Compound  Symmetry  Case  Method  Remark  Result
Ge3SSeTe  I4mm  -  GGA-PBEsol  -  lattice constant a 3.985 Å; lattice constant c 17.09 Å; density 5.588 g/cm³; mean distance to the nearest neighbour 2.600 Å
MnFeAlAs  P21  +2% uniaxial strain along [100], other dimensions held  WC  -  calculated band gap 0.00 eV
triclinic ordered InGa$_{0.5}$Al$_{1.5}$PN$_{2}$  #1  +3.6% (001) biaxial strain  rev-vdW-DF2  -  calculated band gap 0.87 eV
Se2 Zr1  -  freestanding sheet  HSE  -  ionization potential 5.95 eV
L12 Pt$_{3}$Ag  -  +1.5% (110) biaxial strain  GGA-PBEsol  without LO-TO splitting  highest zone-center phonon frequency 206 cm⁻¹
hexagonal Ga1 Pb1 Y1  #189  -  GGA-PBEsol  -  formation energy -0.42 eV per atom
orthorhombic Ag1 Nb1  #67  -  GGA-PBEsol  -  volume 17.0 Å³ per atom
tetragonal Bi1 Ga2 Sb1  #99  at 6 GPa  PBE+D3(BJ)  -  density of states at the Fermi level 0.394 states/eV per atom